Simulation summary

Compound	Symmetry	Case	Theory	n(589 nm, HSE06)	Δn at 589 nm (HSE06 bands)
orthorhombic LiLuO6Ti2	Pmc2_1, No. 26	wavelength: 589	hybrid DFT (HSE06)	2.17	0.076